First-principles data

Calculations on gaseous WOCl3(NHMe2) (name: trichloro(dimethylamine)oxotungsten) with ωB97M-V//ωB97X-D3(BJ) (remark: not checked against measurements) yield an adiabatic ionisation energy of 7.78 eV. With CCSD(T)//ωB97X-D3(BJ), we obtain for gaseous MoO (name: molybdenum monoxide) (remark: a ground state's spin is unsure) an adiabatic ionisation energy of 7.41 eV. Calculations on gaseous AlFCl (name: chlorofluoroaluminium) with B2GP-PLYP-D3(BJ)//ωB97X-D3(BJ) yield an adiabatic ionisation energy of 8.20 eV. With B2GP-PLYP-D3(BJ)//ωB97X-D3(BJ), we obtain for gaseous CH2C≡CH (name: propargyl radical) an adiabatic ionisation energy of 8.59 eV and an EA (adiabatic) of 0.87 eV.